Simulation summary

When Al3PO7 [R3m] is calculated with BLYP, the direction-averaged optical dielectric constant is 2.839, the mean long-wavelength refractive index is 1.685 and the birefringence (ne − no) is -0.010.